Computed values

r2SCAN on a learned potential's paths run on TiS in P-6m2, hexagonal, S_i diffusion, path: the easiest finished: diffusion energy barrier = 2.09 eV
r2SCAN with HSE06 band edges run on alpha-BaZn2As2 in Pnma, orthorhombic, substitutional La on the Ba site, in the growth that favours it most (remark: further charges may be stable) finished: ΔHf (EF = E_VBM + Eg/2) = 0.36 eV